Computed values

At the DFT (PBEsol) level, P$_{\mathrm{Cl}}^{×}$ in a sheet of WPCl (36-atom cell, from the pure elements) shows a formation energy of 1.53 eV. According to DFT (PBE), a neutral O interstitial in C15 HfW2 [Fd-3m] (24-atom cell, Hf-rich) (remark: doubtful: it includes the strain energy of another functional's geometry) has a formation energy of -1.57 eV. According to DFT (r2SCAN), a neutral Ge vacancy (site 2 of 3) in GeC [Imm2] (30-atom cell, Ge-rich) has a formation energy of 0.67 eV. At the RPBE level, a neutral Al-on-Zn antisite in ZnAl2O4 spinel [Fd-3m] (28-atom cell, from the pure elements) (remark: doubtful: it includes the strain energy of another functional's geometry) shows a formation energy of -0.15 eV. According to DFT (r2SCAN), V$_{\mathrm{Ti}}^{×}$ (site 2 of 2) in HfNbTi$_{2}$O$_{8}$ [P1] (36-atom cell, from the pure elements) (remark: doubtful: it includes the strain energy of another functional's geometry) has a formation energy of 7.59 eV. According to BLYP, V$_{\mathrm{Ag}}^{×}$ (next to 10 Ag and 2 Li) in LiAg$_{2}$ [P2/m] (24-atom cell, Li-rich) (remark: doubtful: it includes the strain energy of another functional's geometry) has a formation energy of -0.18 eV. At the DFT (PBE) level, V$_{\mathrm{Al}}^{×}$ (next to 4 As) in ordered AlP$_{0.25}$As$_{0.5}$Sb$_{0.25}$ [P3m1] (32-atom cell, from the pure elements) (remark: doubtful) shows a formation energy of 3.17 eV. According to r2SCAN+SOC, V$_{\mathrm{Y}}^{×}$ in rocksalt YBi (32-atom cell, Y-rich) (remark: doubtful: it includes the strain energy of another functional's geometry) has a formation energy of 3.62 eV. At the r2SCAN+D3(BJ)-ATM level, Ga$_{\mathrm{In}}^{×}$ (site 2 of 2) in ScIn$_{2}$GaO$_{6}$ [R3] (40-atom cell, from the pure elements) shows a formation energy of -0.17 eV. According to PET-OMat-S (machine-learned potential), V$_{\mathrm{Si}}^{×}$ in C$_{4}$Si [R$\bar{3}$m] (70-atom cell, C-rich) has a formation energy of 5.69 eV. At the r2SCAN+D3(BJ) level, F$_{\mathrm{i}}^{×}$ in Ga$_{3}$AsN$_{2}$ [Cmc2$_{1}$] (36-atom cell, from the pure elements) (remark: doubtful: it includes the strain energy of another functional's geometry) shows a formation energy of -1.06 eV. According to DFT (PBEsol), a neutral Ga-on-P antisite (site 3 of 4) in InGa3P4 [R3m] (32-atom cell, from the pure elements) has a formation energy of 2.20 eV.